| formula | space group | system | experiment | theory | result |
|---|---|---|---|---|---|
| Hf5Nb3 | Pm | - | - | LDA | electronic density of states near the Fermi level (within about 0.2 eV) 1.152 states/eV per atom |
| NbWTe4 | P-6m2 | under biaxial strain of -1% in the (0001) plane | - | r²SCAN | electronic density of states near the Fermi level (within about 0.2 eV) 0.527 states/eV per atom |
| Ni6Si2Ge | P-6 | at 15 GPa | - | GGA-PBE | electronic density of states near the Fermi level (within about 0.2 eV) 0.353 states/eV per atom |
| Nb2InC MAX phase | - | - | - | GGA-PBEsol | electronic density of states near the Fermi level (within about 0.2 eV) 0.436 states/eV per atom |
| W5Ta | Cmmm | - | - | GGA-PBE | electronic density of states near the Fermi level (within about 0.2 eV) 0.413 states/eV per atom; Voigt–Reuss–Hill shear modulus 134.3 GPa; modulus of elasticity (Hill average) 348.4 GPa |
| PtPdNi4 | R-3m | - | - | GGA-PBE | electronic density of states near the Fermi level (within about 0.2 eV) 1.683 states/eV per atom; spin polarization ratio near the Fermi energy -41.04 %; largest atomic spin magnetic moment 0.605 μ_B |
| CoFe | Cmmm | 6 GPa | Fe0.5Co0.5 (B2, Pm-3m) at ambient pressure: ordered moment = 3 μB (for Fe, ordered alloy, approximate value, polarised neutron diffraction) | GGA-PBEsol | electronic density of states near the Fermi level (within about 0.2 eV) 0.920 states/eV per atom; average electron speed at the Fermi level 3.580 10⁵ m/s; spin polarization ratio near the Fermi energy -57.70 %; largest atomic spin magnetic moment 2.503 μ_B |
| WSiC2 | P6_3mc | under uniaxial strain of +3% in the [11-20] direction | - | GGA-PBE | electronic density of states near the Fermi level (within about 0.2 eV) 0.345 states/eV per atom; strain energy per atom 10.29 meV per atom; stress along the uniaxial loading direction (positive for tension) 9.539 GPa |